formula, symmetry, system, method, remark, IP [eV]
NaO2Cl(100) surface, #15, 11.6 Å film, HSE06 hybrid DFT, -, 6.2
SnPb2S2Te(10-10) surface, #164, 11.1 Å film, r2SCAN meta-GGA, doubtful: the cell's symmetry or starting geometry may have kept it from a lower structure, 4.9
Ba2HgAsBi(110) surface, #36, 9.2 Å film, DFT (PBEsol), -, 2.7
CuScOS(101) surface, #129, 9.9 Å film, r2SCAN-L, -, 4.4
CoCaLiH6(110) surface, #216, 9.4 Å film, HSEsol, -, 6.5
SbGaS2Te(010) surface, #9, 13.9 Å film, N12, -, 5.0
Hg2CdSSe2(100) surface, #36, 12.8 Å film, HISS, -, 6.5
W2S3Te, -, "substitutional vanadium on the W site (next to 5 S and 1 Te) in a sheet, 1 in 12", HSE06 hybrid DFT, doubtful, 6.0